With r²SCAN+U, we obtain for NiPdF4 in P-421m, #113 a volumetric mass density of 5.32 g/cm^3 and an energy relative to the most stable decomposition products of 17 meV per atom.
Calculations on YCo in I41/amd, #141 with r²SCAN yield a volumetric mass density of 5.87 g/cm^3, an energy relative to the most stable decomposition products of 36 meV per atom, a cohesive energy of 4.50 eV atom⁻¹ and a DOS at the Fermi level of 0.55 per eV per atom.
With r²SCAN+rVV10, we obtain for K2TiO2Se in Cmcm a volumetric mass density of 3.33 g/cm^3, an energy relative to the most stable decomposition products of 16 meV per atom and a cohesive energy of 4.87 eV atom⁻¹.
Calculations on BeSnBi2 in P3m1 with r²SCAN+rVV10 yield a volumetric mass density of 7.91 g/cm^3, an energy relative to the most stable decomposition products of 61 meV per atom, a cohesive energy of 3.05 eV atom⁻¹ and a DOS at the Fermi level of 0.13 per eV per atom.
With r²SCAN, we obtain for Ru2CuSn in Pm, #6 a volumetric mass density of 10.88 g/cm^3, an energy relative to the most stable decomposition products of 85 meV per atom, a cohesive energy of 4.91 eV atom⁻¹ and a DOS at the Fermi level of 0.48 per eV per atom.
Calculations on Pb3O2 in Cmme, #67 with r²SCAN+rVV10 yield a volumetric mass density of 9.87 g/cm^3, an energy relative to the most stable decomposition products of 118 meV per atom, a cohesive energy of 3.90 eV atom⁻¹ and a DOS at the Fermi level of 0.17 per eV per atom.
With r²SCAN, we obtain for Nb8C in P21/m a volumetric mass density of 8.32 g/cm^3, an energy relative to the most stable decomposition products of 30 meV per atom, a cohesive energy of 6.73 eV atom⁻¹ and a DOS at the Fermi level of 1.07 per eV per atom.
With r²SCAN+rVV10, we obtain for CuCoAuSe3 in P4/nmm, #129 a volumetric mass density of 7.35 g/cm^3, an energy relative to the most stable decomposition products of 255 meV per atom, a cohesive energy of 3.52 eV atom⁻¹ and a DOS at the Fermi level of 0.55 per eV per atom.
With r²SCAN, we obtain for CuPN2 in I-42d a volumetric mass density of 5.32 g/cm^3, an energy relative to the most stable decomposition products of 16 meV per atom and a cohesive energy of 4.48 eV atom⁻¹.
With r²SCAN+rVV10, we obtain for Li5AsO in P21/m a volumetric mass density of 2.45 g/cm^3, an energy relative to the most stable decomposition products of 29 meV per atom and a cohesive energy of 3.30 eV atom⁻¹.
With r²SCAN, we obtain for HfAuGa in F-43m, #216 a volumetric mass density of 12.32 g/cm^3, an energy relative to the most stable decomposition products of 13 meV per atom and a cohesive energy of 4.80 eV atom⁻¹.
With r²SCAN, we obtain for Pd2HfO5 in P2/m, #10 a volumetric mass density of 8.29 g/cm^3, an energy relative to the most stable decomposition products of 97 meV per atom and a cohesive energy of 5.24 eV atom⁻¹.